First-principles data

- Mg3Ag5Sn in P63/mcm: r2SCAN average partial charge on magnesium by Bader partitioning 1.57 e, average partial charge on silver by Bader partitioning -0.86 e, average partial charge on tin by Bader partitioning -0.39 e
- ScTaCo2Bi2 in No. 31: HSE06 theoretical E_gap 1.1 eV
- C5H6Br2S5 in No. 2: r2SCAN+rVV10 distance to the convex hull 149 meV per atom, E_coh per atom 3.93 eV/atom, mass per unit volume 2.29 g/cm3
- AcAuSbH in P3m1: r2SCAN shifted to the HSE06 gap theoretical onset energy in excess of the band gap Eg 0.85 eV, E_onset (direct absorption, α = 10/μm) 1.52 eV, direct absorption coefficient at 589 nm 40 per μm, η_max of an ideal 0.5 μm thick solar cell (direct transitions only) 4.6 %
- Mn3Pt12Sn in No. 123: r2SCAN free-carrier plasma frequency 3.68 eV, root-mean-square Fermi velocity 3.30 ×10⁵ m/s, electrical resistivity times electron MFP 13.5 ×10⁻¹⁶ Ω m², smallest principal plasma frequency 3.03 eV, largest principal plasma frequency 3.97 eV, best-axis ρλ 11.9 ×10⁻¹⁶ Ω m²
- Ca2GeSi2 in No. 12: r2SCAN C44 39.7 GPa, C55 33.9 GPa, C66 29.0 GPa, C15 -17.3 GPa, C25 4.2 GPa, C35 -11.9 GPa
- Rb2MoCl6 in No. 166: r2SCAN+U+rVV10 magnitude of the Mo quadrupole coupling constant 8.40 MHz, maximum molybdenum nuclear quadrupole resonance (NQR) frequency 2.52 MHz, main component Vzz of the EFG tensor at Cl 11.0 ×10²¹ V/m², Cl quadrupolar asymmetry parameter ηQ 0.37, magnitude of the Cl quadrupole coupling constant 21.6 MHz, maximum chlorine nuclear quadrupole resonance (NQR) frequency 11.1 MHz
- K3Ag2PbCl9 in No. 164: r2SCAN+rVV10 Fermi-level DOS including spin-orbit effects 0.33 per eV per atom
- BaSrZn in P4/nmm: r2SCAN+rVV10 shear modulus G 11.4 GPa, elastic modulus 28.1 GPa, Poisson coefficient 0.23, mass per unit volume 4.08 g/cm3, bulk modulus 17.4 GPa, universal anisotropy index (5G_V/GR + KV/KR − 6) 0.35
- FeP2O6 in No. 15: r2SCAN+U shifted to the HSE06 gap refractive index n (λ → ∞) 1.64, high-frequency dielectric constant 2.70, 589 nm refractive index 1.66, double refraction at long wavelengths 0.032, Δn at 589 nm 0.033, Abbe number 64
- KTlS in No. 11: r2SCAN+rVV10 electron band mass 0.45 m_e
- FrHgAs in No. 194: r2SCAN+rVV10 ε2^inter(3 eV) 9.4, ε2^inter(5 eV) 4.4